Simulation summary

## SiBr2 adsorbed on the Mo(111) surface
detailed balance with unit sticking on optB88-vdW//rev-vdW-DF2 results
remark: the same calculation in rev-vdW-DF2 missed its lab check on binding energies
log10 of the desorption rate constant in s⁻¹ (200 °C): -21.7
log10 of the desorption rate constant in s⁻¹ (300 °C): -15.0
log10 of the desorption rate constant in s⁻¹ (400 °C): -10.4

## CHD* on Ru(10-15), chd: 1,3-cyclohexadiene
detailed balance with unit sticking on r²SCAN+rVV10//rev-vdW-DF2 results
remark: the same calculation in rev-vdW-DF2 missed its lab check on binding energies
log10 of the desorption rate constant in s⁻¹ (200 °C): -18.6
log10 of the desorption rate constant in s⁻¹ (300 °C): -12.3
log10 of the desorption rate constant in s⁻¹ (400 °C): -7.9